compound, symmetry, theory, remark, highest optical phonon frequency at Γ [1/cm]
tetragonal Fe-Pt-Ni compound Fe₂Pt₃Ni₃, P4mm, MACE-MPA-0 (machine-learned potential), without LO-TO splitting, 242
trigonal zinc manganese telluride (ZnMn₂Te₃), P3̄m1, SevenNet-l3i5 (machine-learned potential), doubtful: it relaxed to a cell whose proportions differ from the given one's by over 8%; without LO-TO splitting, 122